DFT results

formula & space group & case & method & remark & vacuum work function [eV] \\
\hline
AlRuTi₄N₂ & P6̄m2 & (112̄0) face, 7.3 Å thick & DFT-HSE06 & - & 3.40 \\
Ni₂TiSc & P4/mmm & (110) face, 4.3 Å thick & DFT-r2SCAN & - & 3.58 \\
InAg & P2₁/m & (100) face, 13.0 Å thick & DFT (LDA) & - & 4.11 \\
Mn₃Ta₂Hf & - & (110) slab, thickness of about 9 Å, with substitution of the outermost Mn by Fe & DFT-r2SCAN & doubtful & 4.57 \\
RuV₇ & I4/mmm & (100) face, 8.4 Å thick & DFT-HSE06 & - & 4.83 \\
Fe2Pd8Au & - & (001) film, about 12 Å thick (on the ordered crystal's own axes) & HSE12s & - & 4.55 \\
Pd₃Pt₄ & Immm & (100) face, 6.9 Å thick & DFT (LDA) & - & 5.09 \\
AuPt₅ & P4/mmm & (110) face, 5.9 Å thick & DFT-PBEsol & - & 5.74 \\
BiFr₃ & - & (110) slab, thickness of about 10 Å, with substitution of the outermost Fr by Na & DFT-HSE06 & - & 2.96 \\
Co₈W & I4/mmm & (001) face, 5.2 Å thick & DFT-HSE06 & - & 4.28 \\
GaPd₂Ca₂ & C2/c & (100) face, 14.3 Å thick & DFT-r2SCAN & - & 3.16 \\
PtCaP & P6̄m2 & (112̄0) face, 16.1 Å thick & DFT-HSE06 & - & 3.89 \\